First-principles data

crystal	space group	system	functional	result
monoclinic AlIn5P6	No. 8	uniaxial strain ε = +3% along [001]	DFT-PBEsol	cell volume per atom 24.7 Å³/atom
zincblende GaP	-	-2% (001) biaxial strain	PBEsol+D3(BJ)	lowest optical phonon frequency at Γ (imaginary shown as negative) 384.2 cm^-1